r2SCAN+rVV10 gives H2 adsorbed on hydroxylated monoclinic ZrO2(-111), with 4.5 bridging OH per nm², carrying the product of O-H* + MoCp2H2 → O-MoH2(C5H5)* + CpH (1.33 nm² cell) a shortest distance from the molecule's H to the surface's Zr of 2.74 Å and a net Bader charge of the adsorbed molecule of 0.00 e.